{"formula": "rhombohedral Sc4Ru2ZnSn", "sg": "R-3m", "xc": "DFT (r2SCAN)", "R(450 nm) [%]": 45, "R(550 nm) [%]": 44, "R(633 nm) [%]": 42, "R(650 nm) [%]": 41}
{"formula": "orthorhombic RuPdGaAl", "sg": "Pmmm", "xc": "DFT (r2SCAN)", "R(450 nm) [%]": 44, "R(550 nm) [%]": 44, "R(633 nm) [%]": 55, "R(650 nm) [%]": 55}
{"formula": "Sc4CuAg", "sg": "F-43m", "xc": "DFT (r2SCAN)", "R(450 nm) [%]": 49, "R(550 nm) [%]": 62, "R(633 nm) [%]": 57, "R(650 nm) [%]": 57}
{"formula": "tetragonal Pt3AuZn2", "sg": "P4/mmm", "xc": "DFT (r2SCAN)", "R(450 nm) [%]": 54, "R(550 nm) [%]": 61, "R(633 nm) [%]": 62, "R(650 nm) [%]": 62}
{"formula": "La3Pt2Au4", "sg": "C2/m", "xc": "DFT (r2SCAN)", "R(450 nm) [%]": 43, "R(550 nm) [%]": 38, "R(633 nm) [%]": 43, "R(650 nm) [%]": 45}
{"formula": "ScTaCo4", "sg": "F-43m", "xc": "DFT (r2SCAN)", "R(450 nm) [%]": 58, "R(550 nm) [%]": 61, "R(633 nm) [%]": 63, "R(650 nm) [%]": 63}
{"formula": "orthorhombic CuSi", "sg": "Pnma", "xc": "DFT (r2SCAN)", "R(450 nm) [%]": 65, "R(550 nm) [%]": 63, "R(633 nm) [%]": 58, "R(650 nm) [%]": 57}
{"formula": "Ba2AuSi2", "sg": "C2/m", "xc": "DFT (r2SCAN)", "R(450 nm) [%]": 41, "R(550 nm) [%]": 40, "R(633 nm) [%]": 43, "R(650 nm) [%]": 43}
{"formula": "monoclinic La4RuAu3", "sg": "Pm", "xc": "DFT (r2SCAN)", "R(450 nm) [%]": 48, "R(550 nm) [%]": 51, "R(633 nm) [%]": 55, "R(650 nm) [%]": 55}
{"formula": "rhombohedral CaMg2Zn2Sn2", "sg": "R-3m", "xc": "DFT (r2SCAN)", "R(450 nm) [%]": 65, "R(550 nm) [%]": 62, "R(633 nm) [%]": 58, "R(650 nm) [%]": 58}
{"formula": "tetragonal Cu2ZnAl", "sg": "P4/mmm", "xc": "DFT (r2SCAN)", "R(450 nm) [%]": 64, "R(550 nm) [%]": 61, "R(633 nm) [%]": 56, "R(650 nm) [%]": 55}
{"formula": "orthorhombic ZrV2Mo", "sg": "Immm", "xc": "DFT (r2SCAN)", "R(450 nm) [%]": 55, "R(550 nm) [%]": 54, "R(633 nm) [%]": 59, "R(650 nm) [%]": 59}
{"formula": "Y3Au2Al7", "sg": "R-3m", "xc": "DFT (r2SCAN)", "R(450 nm) [%]": 57, "R(550 nm) [%]": 59, "R(633 nm) [%]": 59, "R(650 nm) [%]": 59}
{"formula": "orthorhombic V2FeRh3", "sg": "Cmmm", "xc": "DFT (r2SCAN)", "R(450 nm) [%]": 64, "R(550 nm) [%]": 66, "R(633 nm) [%]": 66, "R(650 nm) [%]": 66}
{"formula": "Rh2Te", "sg": "P-62m", "xc": "DFT (r2SCAN)", "R(450 nm) [%]": 54, "R(550 nm) [%]": 51, "R(633 nm) [%]": 53, "R(650 nm) [%]": 55}
{"formula": "tetragonal LaInBi2", "sg": "P4/mmm", "xc": "r2SCAN+rVV10", "R(450 nm) [%]": 51, "R(550 nm) [%]": 53, "R(633 nm) [%]": 57, "R(650 nm) [%]": 58}